hafnium disulphide in R-3m, nanosheet, 1L nanosheet / HSE12 / CBM depth below vacuum 4.79 eV
CsNa2Bi intermetallic in P-3m1, (10-10)-oriented surface, 9.7 Å thick film / r²SCAN / CBM depth below vacuum 1.68 eV
Sn2OFBr in Cmme, (110) surface, 5.1 Å film / r²SCAN / CBM depth below vacuum 2.51 eV
magnesium cadmium zinc selenide MgCd2Zn2Se5 in R3m, (11-20)-oriented surface, 4.1 Å thick film / r2SCAN+D3(BJ)-ATM / CBM depth below vacuum 3.43 eV
(100)-oriented Cd3STe2 surface in Imm2, 11.1 Å thick film / HISS+SOC / CBM depth below vacuum 3.74 eV
(11-20)-oriented In4P2AsSb surface in P3m1, 8.6 Å thick film / GGA-PBEsol / CBM depth below vacuum 3.91 eV
Nb3TeI7 in P3m1, nanosheet, 2L / r2SCAN+D3(BJ) (remark: doubtful) / CBM depth below vacuum 4.11 eV
RhTeBr in P2_1/m, nanosheet, 4L / r2SCAN+D3(BJ) / CBM depth below vacuum 5.61 eV
(11-20)-oriented AlBN2 surface in R3m, 4.3 Å thick film / sX-LDA / CBM depth below vacuum 3.60 eV
(11-20)-oriented Pb3Se2Te surface in P-3m1, 8.8 Å thick film / HSE12s / CBM depth below vacuum 3.55 eV
ZnAlPS, (11-20) film, about 13 Å thick (on the ordered crystal's own axes), with N for the outermost P / optB86b-vdW / CBM depth below vacuum 3.79 eV
lithium ruthenium oxide LiRuO3 in Pnma, (001)-oriented surface, 10.0 Å thick film / HISS (remark: doubtful) / CBM depth below vacuum 5.71 eV
(110)-oriented Ge2STe surface in P2_1/m, 13.1 Å thick film / r²SCAN / CBM depth below vacuum 4.10 eV
(110)-oriented AgHS surface in Ama2, 4.3 Å thick film / r²SCAN / CBM depth below vacuum 2.45 eV
copper bismuth oxide CuBiO3 in P2_1/c, (001)-oriented surface, 4.2 Å thick film / r2SCAN+D3(BJ)-ATM / CBM depth below vacuum 4.97 eV
CsO3Br in R3m, (11-20) surface, 6.4 Å film / r2SCAN+D4 / CBM depth below vacuum 1.82 eV
calcium hafnium lead oxide Ca2HfPbO6 in P2_1/c, (010)-oriented surface, 5.8 Å thick film / r²SCAN / CBM depth below vacuum 3.71 eV
InTaO4 in Cmmm, (100) surface, 6.8 Å film / r²SCAN / CBM depth below vacuum 5.71 eV
(100)-oriented arsenopyrite-type rhodium diphosphide surface in P2_1/c, 15.8 Å thick film / rSCAN / CBM depth below vacuum 5.28 eV
SrAg2S2 in P-3m1, (0001) surface, 20.7 Å film / HSE / CBM depth below vacuum 3.35 eV
sodium zirconium chloride in R-3, nanosheet, 3L / r2SCAN+D3(BJ)-ATM / CBM depth below vacuum 4.26 eV
BeZn3S4 in I-42m, (100) surface, 13.1 Å film / DFT-LDA / CBM depth below vacuum 5.31 eV
(110)-oriented BaScAgS2Se surface in Cmcm, 11.5 Å thick film / r²SCAN / CBM depth below vacuum 2.98 eV
(001)-oriented cadmium metastannate surface in Pnma, 11.0 Å thick film / r²SCAN / CBM depth below vacuum 5.58 eV